Computed values

compound & space group & system & experiment & method & remark & result \\
\hline
Mg2In3CrS8 & R-3m & - & - & HSE06 hybrid DFT & - & computed VBM–CBM gap 2.6 eV \\
Hf3O5 & I-4m2 & - & - & r2SCAN meta-GGA & - & net magnetic moment μ 0.0 μB/atom \\
rhodium(III) oxide(150) & No. 71 & - & - & r2SCAN meta-GGA & - & work function Φ 5.2 eV \\
Zr2GaC & P63/mmc & (10-11) surface & - & r2SCAN meta-GGA & - & specific surface energy 1.9 J m-2 \\
CaRhAs & P213 & - & - & r2SCAN+rVV10 & - & theoretical density 5.68 g cm⁻³; energy above the lowest-energy combination of other phases 73 meV per atom; cohesive energy per atom 4.63 eV atom⁻¹; total density of states (TDOS) at E_F 0.22 per eV per atom \\
GeSr2Zn & No. 11 & - & - & r2SCAN meta-GGA & - & bulk modulus B_0 34 GPa \\
B2FeO6V & No. 155 & - & - & spin-polarised G0W0 from HSE06 (with PBEsol+U's spin-orbit coupling added) & - & energy separation between spin-up and spin-down conduction band minima from one-shot GW on HSE06 with spin-orbit interaction 0.00 eV; SOC-corrected G₀W₀ bandgap (HSE06 starting point) 3.24 eV; offset of the lowest unoccupied d level above the conduction band edge from HSE06-based G₀W₀ including spin-orbit coupling 0.00 eV \\
CdPd3 & No. 194 & - & - & r2SCAN meta-GGA & - & DOS asymmetry about the Fermi level (excess of states just below over just above) 41 %; min(DOS just below E_F, DOS just above E_F) 0.52 per eV per atom \\
AgInAsO5 & C2/m & - & - & r2SCAN+rVV10 & - & theoretical density 5.57 g cm⁻³; energy above the lowest-energy combination of other phases 129 meV per atom; cohesive energy per atom 4.06 eV atom⁻¹ \\
MnGa3O6 & P-1 & - & - & r2SCAN+U & - & theoretical density 5.56 g cm⁻³; energy above the lowest-energy combination of other phases 19 meV per atom \\
BaHf5Sn3 & No. 187 & - & - & r2SCAN meta-GGA & - & formation enthalpy -0.2 eV atom⁻¹ \\
tetragonal Ge3Nb5 & - & - & - & r2SCAN+DMFT at 600 K with a fixed double counting & - & relative DMFT spectral weight of the magnetic ions at the poorer gap edge (taken as 0 for no gap or a gap set by a wide band) 0.00 % \\
BaO3Ta(210) & No. 221 & - & - & DFT (PBEsol) & - & work function Φ 2.2 eV \\
CrFe6Li9O32P8 & No. 6 & - & - & r2SCAN+U & - & average volume per atom 10 Å³/atom \\
Ba2MoNbO6 & No. 141 & - & - & r2SCAN meta-GGA & - & theoretical density 6.79 g cm⁻³; energy above the lowest-energy combination of other phases 11 meV per atom; cohesive energy per atom 6.24 eV atom⁻¹ \\
hafnia & No. 60 & nonmagnetic calculation & HfO2 (monoclinic, P21/c): formation enthalpy = -1144.7 kJ/mol (298 K) & r2SCAN+rVV10 & - & formation enthalpy -3.8 eV atom⁻¹ \\
BMoO3 & No. 167 & - & - & r2SCAN+U & not an altermagnet & maximum spin polarization of the current over all directions 0.00 %; maximum altermagnetic splitting ΔE_max 0.00 eV; average AM spin splitting 0.000 eV \\
F3Li2Mn & No. 123 & transition: Néel & - & r2SCAN fit to orders, Monte Carlo & - & Néel temperature from energy mapping 50 K \\
GaO3Ru & No. 2 & - & - & r2SCAN meta-GGA & the magnetic order is undecided & site magnetic moment (max.) 0.69 μ_B; net magnetization 0.23 T; energy by which FM order is favored over the best competing order 1 meV per magnetic atom \\
BaYCu2O5 & P4/mmm & - & - & r2SCAN meta-GGA & - & formation enthalpy -2.1 eV atom⁻¹ \\
EuPtTiTe5 & Pm & - & - & r2SCAN meta-GGA & the magnetic order is undecided & net magnetic moment μ 0.9 μB/atom \\
silicon nitride imide & No. 176 & - & - & HSE06 hybrid DFT & - & computed E_g (direct) 3.67 eV \\
beryllium phosphide & No. 186 & - & Be3P2 (cubic, anti-Mn2O3 type, Ia-3): density = 2.25 g/cm³ (298 K) & r2SCAN meta-GGA & - & theoretical density 2.24 g cm⁻³; cohesive energy per atom 3.92 eV atom⁻¹ \\
BaY2TiO6 & Cmcm & - & - & r2SCAN meta-GGA & - & average volume per atom 14 Å³/atom \\